Computed values

With r2SCAN+rVV10//rev-vdW-DF2, we obtain for the PF3* → PF2* + F* step on the Ni-terminated δ-Ni2Si(100) slab (axes b < a < c) (remark: the same calculation in rev-vdW-DF2 missed its lab check) an activation energy from the adsorbed reactant of 1.28 eV and a saddle-point energy with respect to the gaseous reactant of -0.70 eV. With optB88-vdW//rev-vdW-DF2, we obtain for splitting of chemisorbed MoBr4 into adsorbed MoBr3 and a bromine adatom on Si-terminated Mo3Si(110) (remark: the same calculation in rev-vdW-DF2 missed its lab check; it probably has a faster way to split) an activation energy from the adsorbed reactant of 0.23 eV and a saddle-point energy with respect to the gaseous reactant of -3.29 eV. Calculations on the reaction PO* → O* + P* on Si-terminated NiSi2(111) with optB88-vdW//rev-vdW-DF2 (remark: the same calculation in rev-vdW-DF2 missed its lab check) yield an activation energy from the adsorbed reactant of 0.73 eV. With r2SCAN+rVV10//rev-vdW-DF2, we obtain for the reaction SiHBr3* → SiHBr2* + Br* on Si-terminated tetragonal MoSi2(112) (remark: the same calculation in rev-vdW-DF2 missed its lab check) an activation energy from the adsorbed reactant of 0.47 eV and a saddle-point energy with respect to the gaseous reactant of -0.06 eV. Calculations on scission of surface-bound CH2C(O)CHNCHO into surface-bound OCHNCHCO and CH2 on Cu(111) with rev-vdW-DF2 (remark: this method missed its lab check; the top lies below the separated reactants or products) yield an activation energy from the adsorbed reactant of 1.38 eV. With optB88-vdW//rev-vdW-DF2, we obtain for conversion of the ring species cyclo[C(CH2CH3)(SiI)CHCHCHCH]* to cyclo[C(CH2CH3)(Si)CHCHCHCH]* with release of I* onto Ni/Si-terminated NiSi(111) (remark: the same calculation in rev-vdW-DF2 missed its lab check; the saddle has no imaginary mode on a rigid slab; the surface itself rearranges; the barrier may be too low, as DFT didn't follow the whole path) an activation energy from the adsorbed reactant of 0.24 eV. With r2SCAN+rVV10//rev-vdW-DF2, we obtain for loss of one H atom from adsorbed CH3CH(CH2)NC(CH3)NCH(CH3)CH3 to the surface, forming CH3CH(CH3)NC(CH3)NC(CH2)CH3* and H*, on Al-terminated CuAl2(001) (θ phase) (remark: the same calculation in rev-vdW-DF2 missed its lab check) an activation energy from the adsorbed reactant of 0.97 eV. With RPBE//rev-vdW-DF2, we obtain for scission of surface-bound IrCl(CO)3 into surface-bound IrCl(CO)2 and CO on Ir(111) (remark: it probably has a faster way to split) an activation energy from the adsorbed reactant of 0.02 eV and a saddle-point energy with respect to the gaseous reactant of -1.54 eV.